Computed values

| crystal | system | method | remark | E_ads = E(surface + reactant) − E(surface) − E(reactant) [eV] | reaction energy from separated reactants to product [eV] |
|---|---|---|---|---|---|
| amorphous SiO2 with an areal fluorine density of 4.1 atoms/nm² | etch step (*O)2SiF2 + CHF3(g) → (*O)SiF3 + *OCHF2 (CHF3 breaking the Si-O back bond), at the Si that starts bonded to F at 1.56, F at 1.58, O at 1.60 and O at 1.61 Å, whose 1.61 Å bond breaks, 1.45 nm² cell | rev-vdW-DF2//r2SCAN+rVV10 | not checked against measurements; one patch of a glass that a learned potential made; one site of one small amorphous model; the surface is metastable, as it has a lower form | -0.30 | -0.11 |